## PdGeBi in C2/m, (100) surface, 13.1 Å film
DFT-PBEsol results
workfunction: 4.22 eV

## Co4NbW in P-3m1, Fe(Co) (site 1 of 3), 1 out of 24
DFT-r2SCAN results
cell length a: 4.754 Å
length of lattice vector c: 7.765 Å
⟨d⟩ from the doped site to its 6 NNs: 2.410 Å
relative change in volume per atom: 5.059 %

## Co2Fe11Ni2Pt in P1, near configuration
EAM (force field) results
energy of the pair relative to the two isolated defects: -0.077 eV

## Pt3Ti2Zn2(0001) surface in R-3m, thickness t = 13.2 Å
OFR2 results
DOS within ~0.2 eV of EF: 0.449 states/eV per atom

## Au2MgSc, thin film exposing the (110) face, about 9 Å thick, with silver in place of the outermost gold
DFT-r2SCAN results
workfunction: 3.82 eV

## PdV7 in Im-3m
HISS results
remark: doubtful: the average over energy may be far from the value at the Fermi level itself, and can even change the other way
DOS within ~0.4 eV of EF: 0.753 states/eV per atom

## Se4TeZr in C2/m, nanosheet, 1 ML
HSE06+D3 results
calculated energy band gap: 1.45 eV

## titanium monoxide in P-62m, Zn(Ti) (6-fold site), 1 out of 18
BEEF-vdW results
DOS within ~0.4 eV of EF: 0.216 states/eV per atom

## Mo2TaW, thin film exposing the (010) face, with a thickness of about 9 Å, orientation given in the ordered crystal's own axes
DFT-PBEsol results
DOS within ~0.2 eV of EF: 0.716 states/eV per atom

## RuTi3(010) surface in Cmcm, thickness t = 17.7 Å
SevenNet-0 (machine-learned potential) results
surface energy: 1.69 J m⁻²

## AsTe2Tl in R3m
DFT-r2SCAN results
cell length a: 4.207 Å
length of lattice vector c: 24.45 Å

## Ca4O5Zn(110) surface in I4, thickness t = 10.4 Å
r2SCAN+rVV10 results
calculated Eg^dir: 2.649 eV